Calculated properties

tetragonal Cu3La2RuSn4 (P-4m2), Mössbauer signal from 119Sn nuclei
functional: r²SCAN
mean isomer shift against CaSnO3 or SnO2: 1.79 mm/s

orthorhombic Ba2Sb6Sn3 (Pnma), Mössbauer signal from 119Sn nuclei
functional: r²SCAN+rVV10
mean isomer shift against CaSnO3 or SnO2: 2.47 mm/s

tetragonal Pd4PtSn3Sr2 (P-4m2), Mössbauer signal from 119Sn nuclei
functional: r²SCAN
mean isomer shift against CaSnO3 or SnO2: 1.86 mm/s

monoclinic Cu4Sn4Tm3 (C2/m), Mössbauer signal from 119Sn nuclei
functional: r²SCAN
mean isomer shift against CaSnO3 or SnO2: 1.67 mm/s

monoclinic GeSe4Sn3 (Pm), Mössbauer signal from 119Sn nuclei
functional: r²SCAN+rVV10
mean isomer shift against CaSnO3 or SnO2: 3.29 mm/s

monoclinic Li3Sn2 (P21/m), Mössbauer signal from 119Sn nuclei
functional: r²SCAN
mean isomer shift against CaSnO3 or SnO2: 2.15 mm/s

monoclinic LaRuSn2 (P21/m), Mössbauer signal from 119Sn nuclei
functional: r²SCAN
mean isomer shift against CaSnO3 or SnO2: 1.81 mm/s

orthorhombic La3Pd2Sn3 (Cmcm), Mössbauer signal from 119Sn nuclei
functional: r²SCAN
mean isomer shift against CaSnO3 or SnO2: 1.85 mm/s

orthorhombic Ca4Sn4Sr3 (Immm), Mössbauer signal from 119Sn nuclei
functional: r²SCAN
mean isomer shift against CaSnO3 or SnO2: 1.86 mm/s

trigonal BiSeSn (P3m1), Mössbauer signal from 119Sn nuclei
functional: r²SCAN+rVV10
mean isomer shift against CaSnO3 or SnO2: 3.41 mm/s

rhombohedral Bi2Sn3Te6 (R-3m), Mössbauer signal from 119Sn nuclei
functional: r²SCAN+rVV10
mean isomer shift against CaSnO3 or SnO2: 3.51 mm/s

monoclinic CeNa2Se6Sn3 (C2/m), Mössbauer signal from 119Sn nuclei
functional: r²SCAN+rVV10
mean isomer shift against CaSnO3 or SnO2: 3.81 mm/s

orthorhombic LaPdSn2 (Cmcm), Mössbauer signal from 119Sn nuclei
functional: r²SCAN
mean isomer shift against CaSnO3 or SnO2: 1.82 mm/s

tetragonal InRh4Sn3Sr2 (P-4m2), Mössbauer signal from 119Sn nuclei
functional: r²SCAN
mean isomer shift against CaSnO3 or SnO2: 1.73 mm/s

monoclinic AuPd2Sn4 (C2/m), Mössbauer signal from 119Sn nuclei
functional: r²SCAN
mean isomer shift against CaSnO3 or SnO2: 2.19 mm/s

tetragonal Ca2PdRh3Sn4 (P-4m2), Mössbauer signal from 119Sn nuclei
functional: r²SCAN
mean isomer shift against CaSnO3 or SnO2: 1.70 mm/s

orthorhombic GeSn3Sr2 (Imm2), Mössbauer signal from 119Sn nuclei
functional: r²SCAN
mean isomer shift against CaSnO3 or SnO2: 2.25 mm/s

orthorhombic Ca3LaSn2 (Pmc21), Mössbauer signal from 119Sn nuclei
functional: r²SCAN
mean isomer shift against CaSnO3 or SnO2: 1.82 mm/s

trigonal Au3In3PdSn3 (P3m1), Mössbauer signal from 119Sn nuclei
functional: r²SCAN
mean isomer shift against CaSnO3 or SnO2: 2.28 mm/s

orthorhombic LaNbPt2Sn2 (Pmn21), Mössbauer signal from 119Sn nuclei
functional: r²SCAN
mean isomer shift against CaSnO3 or SnO2: 1.68 mm/s

tetragonal IrPt3Sc2Sn4 (P-4m2), Mössbauer signal from 119Sn nuclei
functional: r²SCAN
mean isomer shift against CaSnO3 or SnO2: 1.49 mm/s

tetragonal Ca2Cu3Sn4Zn (P-4m2), Mössbauer signal from 119Sn nuclei
functional: r²SCAN
mean isomer shift against CaSnO3 or SnO2: 1.88 mm/s

tetragonal AlCaSn2 (I4/mmm), Mössbauer signal from 119Sn nuclei
functional: r²SCAN
mean isomer shift against CaSnO3 or SnO2: 2.20 mm/s

orthorhombic Ca16Mg3Sn13 (Amm2), Mössbauer signal from 119Sn nuclei
functional: r²SCAN
mean isomer shift against CaSnO3 or SnO2: 1.92 mm/s

tetragonal Pd12Sn3Ti (P4/mmm), Mössbauer signal from 119Sn nuclei
functional: r²SCAN
mean isomer shift against CaSnO3 or SnO2: 1.70 mm/s

tetragonal Co4InSn6 (I-42m), Mössbauer signal from 119Sn nuclei
functional: r²SCAN
mean isomer shift against CaSnO3 or SnO2: 1.99 mm/s

tetragonal CaSn4Te5 (I4/mmm), Mössbauer signal from 119Sn nuclei
functional: r²SCAN+rVV10
mean isomer shift against CaSnO3 or SnO2: 3.54 mm/s